| formula | space group | functional | result |
|---|---|---|---|
| CsRbIn2Cl4 | P2/m | r²SCAN+rVV10 | Bader partial charge averaged over Cs sites 0.84 e; Bader partial charge averaged over Rb sites 0.86 e; Bader partial charge averaged over In sites 0.78 e; Bader partial charge averaged over Cl sites -0.81 e |
| Heusler ScAu2Al | - | r²SCAN | E_f -0.73 eV atom⁻¹ |
| Li2ZnSnTe4 | No. 7 | r²SCAN+rVV10 | calculated lowest direct energy gap with spin–orbit effects 1.33 eV |
| Rb3FeS3 | No. 14 | r²SCAN+rVV10 | electron effective mass for density of states calculations 12 m_e; effective density of states in the conduction band at 300 K 9.8e+20 cm^-3; splitting between the lowest CB and the next like-spin CB 0.00 eV; valence-band hole effective mass 17 m_e; density of states effective mass of holes 10 m_e; VB effective density of states at 300 K 8.1e+20 cm^-3 |
| TlGaNpBr6 | No. 102 | r²SCAN+U | magnitude of ms(Np) with SOC 2.85 Bohr magnetons |
| Ba2Mg(PO4)2 | No. 14 | r²SCAN | E_f -3.06 eV atom⁻¹ |
| Sr2SnTeSe5 | No. 36 | r²SCAN+rVV10 | ⟨V_Bader⟩(Sr) 20.4 Å³; ⟨V_Bader⟩(Sn) 21.4 Å³; ⟨V_Bader⟩(Te) 28.2 Å³; ⟨V_Bader⟩(Se) 34.2 Å³ |
| quaternary Heusler VFeCoAl | F-43m | r²SCAN | g(EF) 0.35 per eV per atom |